First-principles data

Compound & Case & Functional & Remark & Mean energy of the third-lowest majority-spin Ce f level in the conduction band (above the valence band edge) [eV] & Bottom of the third-lowest majority-spin Ce f level in the conduction band (above the valence band edge) [eV] & Top of the third-lowest majority-spin Ce f level in the conduction band (above the valence band edge) [eV] & Filling of the third-lowest majority-spin Ce f level in the conduction band [%] & Share on Ce of the third-lowest majority-spin Ce f level in the conduction band [%] \\
\hline
ZnO (P63mc) with Ce on 2.08% of the Zn sites (8.8×10²⁰ cm⁻³) & periodic array of neutral dopants, at the undoped r2SCAN lattice, site symmetry m, no spin-orbit coupling & LAK on r2SCAN geometries & not checked against measurements; another form is close in energy, and other methods may prefer it; the relaxation didn't fully converge & 4.62 & 4.22 & 4.77 & 0.0 & 85 \\